First-principles data

DFT-LDA gives MgZnSeTe (Cc) (remark: doubtful: it includes the strain energy of another functional's geometry) a formation energy of -0.76 eV/atom.

AM05 predicts that Rb<sub>3</sub>YCl<sub>6</sub> (R-3, rhombohedral) (remark: doubtful: it includes the strain energy of another functional's geometry) has a formation energy of -2.11 eV/atom.

SOGGA11 gives BaCaBiTaO<sub>6</sub> (R3, rhombohedral) (remark: doubtful: it includes the strain energy of another functional's geometry) a formation energy of -2.13 eV/atom.

r²SCAN gives HfZrO<sub>2</sub> (P321, trigonal) a formation energy of -2.85 eV/atom.

PET-MAD-S 1.6+D3(BJ) (machine-learned potential) gives TiSnS<sub>4</sub> (I-4, tetragonal) a formation energy of -0.89 eV/atom.

HSE gives Cu<sub>2</sub>CoBr<sub>4</sub> (I-42m, tetragonal) a formation energy of -0.78 eV/atom.

MACE-MPA-0 (machine-learned potential) gives half-Heusler CoNbSb a formation energy of -0.26 eV/atom.

LAK predicts that La<sub>2</sub>GaSn<sub>2</sub>Ge (P-6m2, hexagonal) (remark: doubtful: it includes the strain energy of another functional's geometry) has a formation energy of -0.56 eV/atom.

r²SCAN predicts that Cs<sub>2</sub>SnCl<sub>5</sub>Br (I4mm, tetragonal) has a formation energy of -1.76 eV/atom.

DFT-LDA predicts that Cd<sub>2</sub>HgZnTe<sub>4</sub> (Pmm2, orthorhombic) has a formation energy of -0.32 eV/atom.

HSE predicts that BaMgPt<sub>2</sub>Zn (I-4m2, tetragonal) has a formation energy of -0.78 eV/atom.

GGA-PBEsol gives Ti<sub>3</sub>Pt<sub>3</sub>Ge<sub>2</sub>Si (I-4m2, tetragonal) a formation energy of -0.93 eV/atom.

GAM predicts that AuAgIn<sub>3</sub>Sn (Pmm2, orthorhombic) has a formation energy of 0.07 eV/atom.

PET-MAD-S 1.6 (machine-learned potential) predicts that B<sub>7</sub>P<sub>2</sub>Bi<sub>3</sub>Sb<sub>2</sub> (R3m, rhombohedral) has a formation energy of 0.44 eV/atom.

GGA-PBEsol gives Li<sub>7</sub>P (Fm-3m, cubic) a formation energy of -0.13 eV/atom.

HSE predicts that TiAg<sub>2</sub> (P4/nmm, tetragonal) (remark: doubtful: it includes the strain energy of another functional's geometry) has a formation energy of -0.02 eV/atom.

rSCAN predicts that HfAuAg<sub>2</sub> (I4/mmm, tetragonal) has a formation energy of -0.12 eV/atom.

r²SCAN predicts that VMoF<sub>6</sub> (R-3, rhombohedral) has a formation energy of -2.95 eV/atom.

GGA-PBEsol predicts that Sn<sub>5</sub>Ge<sub>4</sub>Pb<sub>3</sub> (Cm, monoclinic) has a formation energy of 0.18 eV/atom.

vdW-DF-cx gives SrScSb (P4/nmm, tetragonal) a formation energy of -0.82 eV/atom.

r²SCAN gives Ti<sub>3</sub>HfCN<sub>3</sub> (P4/mmm, tetragonal) a formation energy of -1.70 eV/atom.

DFT-LDA predicts that Cs2TaOBrCl4 (I4mm) (remark: doubtful: it includes the strain energy of another functional's geometry) has a formation energy of -2.05 eV/atom.

DFT-LDA gives TiGaAl2 (I4/mmm) a formation energy of -0.45 eV/atom.

r²SCAN gives HfPdSi (P-6m2, hexagonal) a formation energy of -0.83 eV/atom.